First-principles data

Within r2SCAN+rVV10, Y5Ni2Te2 in Cmcm, #63 is found to have a DOS(EF) of 0.81 per eV per atom.